Compound & Symmetry & Case & Method & Remark & Change in rigid work of separation per Ta atom relative to the pure crystal [eV] & Maximum traction under rigid separation (estimated at the r2SCAN peak-traction opening) [GPa] & Estimated change in peak cohesive stress (σ_max − σ_max,pure)/σ_max,pure at the r2SCAN peak-traction opening [%] \\
\hline
CoSi2 & Fm-3m & cleavage through a sheet of Ta on Co sites in the (111) plane, fluorite-type structure, 2.05 Ta per nm² or 1 per 4 primitive cells of the plane, neutral cell, cut between atomic planes 1.53 Å apart, with Si outermost on both sides & RPBE on rescaled r²SCAN geometries & not checked against measurements & -0.31 & 24.8 & -1.6 \\